First-principles data

At the r²SCAN+rVV10 level, CaSnSe2 (P4/nmm, tetragonal) shows a distance between the nearest calcium and selenium atoms of 2.94 Å and a distance between the nearest tin and selenium atoms of 2.98 Å.
According to r²SCAN+U, Ca3Ni2V3O12 (I-42d) has a distance between the nearest vanadium and oxygen atoms of 1.72 Å, a distance between the nearest nickel and oxygen atoms of 2.03 Å and a distance between the nearest calcium and oxygen atoms of 2.34 Å.
At the r2SCAN level, MgCoNi (Imma) shows a first-neighbor distance r(Co–Co) of 2.33 Å, a distance between the nearest cobalt and nickel atoms of 2.41 Å and a distance between the nearest magnesium and nickel atoms of 2.77 Å.
According to r2SCAN, Zr4NiZn (I422, tetragonal) has a distance between the nearest nickel and zinc atoms of 2.55 Å and a distance between the nearest zirconium and zinc atoms of 2.83 Å.
At the r2SCAN level, Mg2RhAu6 (C2/m, monoclinic) shows a distance between the nearest magnesium and rhodium atoms of 2.75 Å, a distance between the nearest magnesium and gold atoms of 2.76 Å and a first-neighbor distance r(Au–Au) of 2.78 Å.
At the r2SCAN level, Ti3Ni4Sb4 (I-42m, tetragonal) shows a distance between the nearest titanium and nickel atoms of 2.47 Å and a distance between the nearest nickel and antimony atoms of 2.51 Å.
According to r2SCAN, KAmO3 (Pm-3m, cubic) has a distance between the nearest americium and oxygen atoms of 2.12 Å and a distance between the nearest potassium and oxygen atoms of 2.99 Å.
According to r2SCAN, Pd2AuAl2 (P4/mbm, tetragonal) has a distance between the nearest palladium and aluminum atoms of 2.54 Å and a distance between the nearest palladium and gold atoms of 2.82 Å.